Calculated properties

We ran rev-vdW-DF2//r2SCAN+rVV10 on Ti(NMe2)4 adsorbed on bare InP(110) (not dissociated, surface concentration 0.68E14 cm-2) (remark: the same calculation in r2SCAN+rVV10 missed its lab check) and found that its energy of adsorption, negative when adsorption is favorable is -1.20 eV.
When SF6 adsorbed on hydroxylated monoclinic HfO2(-111), with 2.3 terminal OH, 2.3 bridging OH and 2.3 H2O per nm² (coverage 0.76 per nm², intact) is calculated with ωB97M-V//r2SCAN+rVV10 (remark: not checked against measurements), the energy of adsorption, negative when adsorption is favorable is -0.36 eV.
We ran r2SCAN+rVV10//rev-vdW-DF2 on CH3CH(CH3)OH adsorbed on the Mo(110) surface at an ethylbenzene precoverage of 1.7 nm⁻² (1.75 nm² cell, PhEt: ethylbenzene) (remark: the same calculation in rev-vdW-DF2 missed its lab check on clean surfaces; the search may have missed a lower arrangement of the layer) and found that its Ead (negative = bound) is -0.93 eV.
When CO adsorbed on α-cristobalite SiO2(101) with 4.9 single silanols per nm² (coverage 0.61 per nm², intact) is calculated with RPA+rSE@PBEsol//r2SCAN+rVV10 (remark: the same calculation in CCSD(T)-corrected RPA+rSE missed its lab check), the energy of adsorption, negative when adsorption is favorable is -0.19 eV.
We ran r2SCAN+rVV10//rev-vdW-DF2 on atomic F adsorbed on Si-terminated MnP-type RhSi(011) (axes b < a < c) (remark: the same calculation in rev-vdW-DF2 missed its lab check) and found that its Ead (negative = bound) is -5.41 eV and its E_form using HF gas and H2 gas as references is -1.74 eV.
We ran rev-vdW-DF2//r2SCAN+rVV10 on NO adsorbed on the hydroxylated (110) surface of rutile SnO2 carrying 4.7 terminal and 4.7 bridging OH per nm² (not dissociated, surface concentration 0.78E14 cm-2) (remark: not checked against measurements; the gap nearly closes, so it's sensitive to the cell and method; depends on the slab's thickness) and found that its energy of adsorption, negative when adsorption is favorable is -0.28 eV.
When Si2Cl6 on Si(111) terminated by one CH3 group per surface Si atom (not dissociated, surface concentration 0.87E14 cm-2) is calculated with HSE06-D3//r2SCAN+rVV10 (remark: not checked against measurements), the energy of adsorption, negative when adsorption is favorable is -0.47 eV.
When RuCp2 adsorbed on fluorinated rutile TiO2(110), with 5.2 terminal F and 5.2 bridging F per nm² (coverage 0.87 per nm², intact) is calculated with rev-vdW-DF2//r2SCAN+rVV10 (remark: not checked against measurements; its spin isn't that in which it was relaxed; the gap nearly closes, so it's sensitive to the cell and method; depends on the slab's thickness; the surface is metastable, as it has a lower form), the energy of adsorption, negative when adsorption is favorable is -0.95 eV.
When CH3C(CH2)NC(CH3)NCCH2 on Ni-terminated δ-Ni2Si(100), axes b < a < c is calculated with r2SCAN+rVV10//rev-vdW-DF2 (remark: the same calculation in rev-vdW-DF2 missed its lab check), the Ead (negative = bound) is -4.04 eV and the ΔE_form with CH4, NH3 and H2 gases as the energy reference is 7.71 eV.
When NMe3 adsorbed on amorphous Si3N4 with 4.3 NH2 and 4.3 NH per nm² (coverage 0.86 per nm², intact) is calculated with rev-vdW-DF2//r2SCAN+rVV10 (remark: not checked against measurements; one small patch, and a learned potential made the glass; the surface is metastable, as it has a lower form), the energy of adsorption, negative when adsorption is favorable is -0.50 eV.
We ran r2SCAN+rVV10//rev-vdW-DF2 on Al/Ni-terminated NiAl(110) with adsorbed PH3 (remark: the same calculation in rev-vdW-DF2 missed its lab check) and found that its Ead (negative = bound) is -1.12 eV.
We ran RPBE-D3//r2SCAN+rVV10 on AlMe2Cl adsorbed on hydroxylated β-Ga2O3(010), with 5.8 terminal OH and 5.8 bridging OH per nm² (coverage 0.73 per nm², intact) (remark: not checked against measurements; counts from the monomer, though the vapour can be largely dimers) and found that its energy of adsorption, negative when adsorption is favorable is -1.70 eV.